First-principles data

[r2SCAN] Hf2Ni (I4/mcm): formation enthalpy = -0.33 eV atom⁻¹